1. monoclinic zirconium dioxide in No. 14, substitutional Ni impurity at the Zr site, -2 charge state, S = 1, near-C1 symmetry: DD-PBE0 on HSE06 geometries sum of Ni atomic spin populations 1.75 electrons, sum of O atomic spin populations 0.24 electrons, sum of Zr atomic spin populations 0.02 electrons